Simulation summary

r²SCAN predicts that Hf3CP (Cmcm) has an elastic constant (C44) of 86.1 GPa, an elastic constant (C55) of 138 GPa and an elastic constant (C66) of 155 GPa. r²SCAN predicts that GaInPtCa (Cmc21) has an electrons per atom (filled shells, Ga 4s) of 1.3, a band centre from the Fermi level (filled shells, Ga 4s) of -6.40 eV, an electrons per atom (filled shells, Ga 4p) of 2.4 and a band centre from the Fermi level (filled shells, Ga 4p) of -2.99 eV. r²SCAN gives PdV6As (Pm-3) a shear modulus of 95.0 GPa, a Young's modulus of 246 GPa, a Poisson ratio of 0.30, a density of 7.51 g/cm³, a hydrostatic bulk modulus of 203 GPa and a universal anisotropy index of 0.13. r²SCAN gives LaMgRuIn3 (Pmma) a plasma frequency of 3.81 eV, a rms Fermi velocity of 5.16 ×10⁵ m/s, a resistivity times mean free path of 18.5 ×10⁻¹⁶ Ω m², a lowest plasma frequency of 3.24 eV, a highest plasma frequency of 4.32 eV and a resistivity times mean free path along best axis of 14.7 ×10⁻¹⁶ Ω m². r²SCAN gives Sn2AgPd8 (Immm) an interband ε2 (0.5 eV) of 96, an interband ε2 (0.75 eV) of 45, an interband ε2 (1 eV) of 30, an interband ε2 (1.25 eV) of 27, an interband ε2 (1.5 eV) of 25 and an interband ε2 (2 eV) of 17. HSE predicts that Ta2Hg2F11 (C2/c) has a calculated band gap of 1.48 eV. r²SCAN predicts that NbNaO2F2 (P21/c) has a shear modulus of 19.2 GPa, a Young's modulus of 51.0 GPa, a Poisson ratio of 0.32, a density of 3.88 g/cm³, a hydrostatic bulk modulus of 45.3 GPa and a universal anisotropy index of 4.2. r²SCAN gives Ta2GeC (R3m) a wavelength (dip in reflectance) of 460 nm and a reflectance (dip in reflectance) of 46 %. r²SCAN gives Hf4C2S (R-3m) a permittivity at 633 nm (ε1) of -0.81 and a permittivity at 633 nm (ε2) of 15. r²SCAN predicts that PdPt3Ag2 (P-3m1) has a mean interband ε2 from 800 to 2500 nm of 43. r²SCAN predicts that Ga2AgRh2 (P4/mbm) has an interband ε2 (3 eV) of 7.4 and an interband ε2 (5 eV) of 7.3. r²SCAN gives PtLa2Ge2 (C2/m) a formation energy of -1.10 eV per atom. r²SCAN gives Pt3IrBa2Ge4 (P-4m2) a mean Bader charge (Ba) of 1.29 e, a mean Bader charge (Ir) of -0.75 e, a mean Bader charge (Pt) of -1.01 e and a mean Bader charge (Ge) of 0.30 e. r²SCAN + spin-orbit coupling gives C20H11F2NO2 (P-1) a valence spin splitting of 0.00 meV, a valence spin splitting coefficient α of 0.00 eV Å, a conduction spin splitting of 0.00 meV and a conduction spin splitting coefficient α of 0.00 eV Å. r²SCAN+U gives K3Mn2F7 (I4/mmm) a shear modulus of 24.9 GPa, a Young's modulus of 64.9 GPa, a Poisson ratio of 0.30, a density of 3.17 g/cm³, a hydrostatic bulk modulus of 54.9 GPa and a universal anisotropy index of 0.47. r²SCAN gives CdNiMgLa (Cmc21) an absorption of a small sphere in water (400 to 700 nm) of 16 μm²/μm³ and an absorption of a small sphere in water (700 to 1350 nm) of 5.7 μm²/μm³.